crystal; case; functional; remark; result
non-crystalline Ga-Zn oxide of metal composition Ga:Zn = 2:1; "O atom (bonded to 3 Ga; 2.74 Å from the defect) at an O vacancy (charge +2; the missing O was bonded to 3 Ga; nearest metals Ga at 2.3 Å, Ga at 2.4 Å, Ga at 2.7 Å, Zn at 2.9 Å and Ga at 3.1 Å)"; HSE06 on r2SCAN geometries; "such values missed their lab check; a learned potential made the glass; includes a lasting rearrangement of the glass"; ¹⁷O quadrupole coupling constant (C_Q) 5.85 MHz
non-crystalline In–Ga–Zn oxide with [In]:[Ga]:[Zn] = 1:3:6; "O atom (bonded to 1 In, 1 Ga and 2 Zn; 2.63 Å from the defect) at interstitial H (charge +1; as a hydroxyl; nearest metals Zn at 2.3 Å, Zn at 2.4 Å, Zn at 2.5 Å, Ga at 2.8 Å and Zn at 2.8 Å)"; LAK on r2SCAN geometries; "such values missed their lab check; a learned potential made the glass"; ¹⁷O quadrupole coupling constant (C_Q) 4.72 MHz
reduced-density amorphous InGaZnO4 (ρ = 5.53 g cm⁻³); "O atom (bonded to 2 In and 1 Ga; 2.78 Å from the defect) at an O vacancy with one H 3.2 Å away (charge -1; as H on metal; the missing O was bonded to 3 In and 1 Ga; the metals nearest to the vacant site are Zn at 1.4 Å, In at 1.8 Å, In at 2.3 Å, Ga at 3.0 Å and Ga at 3.5 Å)"; r2SCAN meta-GGA; "such values missed their lab check; a learned potential made the glass; metals trap two of the electrons, and in HSE06 such forms are almost never as stable as charge +1; includes a lasting rearrangement of the glass; the sign means little, as η is near 1"; "¹⁷O quadrupole coupling constant (C_Q) -4.62 MHz; η (EFG) 0.90"
non-crystalline In-Ga oxide of metal composition In:Ga = 1:5; "O atom (bonded to 3 Ga; 2.26 Å from the defect) at interstitial H (charge -1; as a hydroxyl; nearest metals Ga at 2.2 Å, Ga at 2.3 Å, Ga at 2.3 Å, Ga at 2.6 Å and Ga at 2.7 Å)"; LAK on r2SCAN geometries; "such values missed their lab check; a learned potential made the glass; metals trap two of the electrons, and in HSE06 such forms are almost never as stable as charge +1; includes a lasting rearrangement of the glass"; ¹⁷O quadrupole coupling constant (C_Q) 4.72 MHz
non-crystalline Ga-Zn oxide of metal composition Ga:Zn = 1:1; "O atom (bonded to 1 Ga and 2 Zn; to 2 Ga and 1 Zn without the defect; 3.28 Å from the defect) at an O vacancy holding two H (charge 0; as two H on metals; the missing O was bonded to 2 Ga and 1 Zn; nearest metals Ga at 1.8 Å, Zn at 2.0 Å, Zn at 3.0 Å, Zn at 3.1 Å and Ga at 3.2 Å)"; LAK on r2SCAN geometries; "such values missed their lab check; a learned potential made the glass; includes a lasting rearrangement of the glass"; ¹⁷O quadrupole coupling constant (C_Q) -4.68 MHz
non-crystalline Ga-Zn oxide of metal composition Ga:Zn = 5:1; "O atom (bonded to 2 Ga and 1 Zn; 2.62 Å from the defect) at an O vacancy (charge +2; the missing O was bonded to 3 Ga and 1 Zn; nearest metals Ga at 1.9 Å, Ga at 2.3 Å, Zn at 2.5 Å, Ga at 2.8 Å and Ga at 3.0 Å)"; LAK on r2SCAN geometries; "such values missed their lab check; a learned potential made the glass; includes a lasting rearrangement of the glass"; ¹⁷O quadrupole coupling constant (C_Q) 4.30 MHz
non-crystalline In-Zn oxide of metal composition In:Zn = 2:1; "O atom (bonded to 3 In and 1 Zn; 3.78 Å from the defect) at an O vacancy holding two H (charge +2; as one H on metal and a hydroxyl; the missing O was bonded to 4 In; nearest metals In at 2.1 Å, In at 2.3 Å, In at 2.3 Å, In at 2.7 Å and Zn at 3.7 Å)"; LAK on r2SCAN geometries; "such values missed their lab check; a learned potential made the glass"; ¹⁷O quadrupole coupling constant (C_Q) 1.98 MHz
amorphous In-Ga-Zn oxide (In:Ga:Zn = 1:1:2); "O atom (bonded to 2 In and 1 Zn; 3.17 Å from the defect) at an O vacancy holding one H (charge +1; as H on metal; the missing O was bonded to 1 Ga and 2 Zn; nearest metals Ga at 1.9 Å, Zn at 1.9 Å, Zn at 2.5 Å, Ga at 3.3 Å and Zn at 3.4 Å)"; HSE06 on r2SCAN geometries; "such values missed their lab check; a learned potential made the glass"; ¹⁷O quadrupole coupling constant (C_Q) 5.64 MHz
non-crystalline In–Ga–Zn oxide with [In]:[Ga]:[Zn] = 1:4:1; "O atom (bonded to 1 In and 2 Ga; 2.97 Å from the defect) at an O vacancy (charge 0; the missing O was bonded to 3 Ga; nearest metals Ga at 1.5 Å, Ga at 1.7 Å, Ga at 2.5 Å, Ga at 3.3 Å and Ga at 3.5 Å)"; r2SCAN meta-GGA; "such values missed their lab check; a learned potential made the glass"; "¹⁷O quadrupole coupling constant (C_Q) 5.20 MHz; η (EFG) 0.65"
non-crystalline In-Ga oxide of metal composition In:Ga = 1:2; "O atom (bonded to 3 Ga; 2.85 Å from the defect) at an O vacancy (charge +2; the missing O was bonded to 3 Ga; nearest metals Ga at 2.2 Å, Ga at 2.6 Å, Ga at 2.6 Å, Ga at 3.1 Å and Ga at 3.2 Å)"; r2SCAN meta-GGA; "such values missed their lab check; a learned potential made the glass; includes a lasting rearrangement of the glass"; "¹⁷O quadrupole coupling constant (C_Q) 5.42 MHz; η (EFG) 0.37"
amorphous In-Ga-Zn oxide (In:Ga:Zn = 2:1:3); "O atom (bonded to 3 Zn; 2.85 Å from the defect) at an O vacancy holding one H (charge +1; as H on metal; the missing O was bonded to 2 In and 2 Zn; nearest metals Zn at 1.8 Å, In at 2.0 Å, In at 2.5 Å, Zn at 2.7 Å and In at 3.5 Å)"; HSE06 on r2SCAN geometries; "such values missed their lab check; a learned potential made the glass"; ¹⁷O quadrupole coupling constant (C_Q) -3.45 MHz
am-Ga2O3; "O atom (bonded to 3 Ga; 3.59 Å from the defect) at an O vacancy holding one H (charge +1; as H on metal; the missing O was bonded to 3 Ga; nearest metals Ga at 1.8 Å, Ga at 2.1 Å, Ga at 2.4 Å, Ga at 3.2 Å and Ga at 3.5 Å)"; r2SCAN meta-GGA; "such values missed their lab check; a learned potential made the glass"; "¹⁷O quadrupole coupling constant (C_Q) 5.63 MHz; η (EFG) 0.26"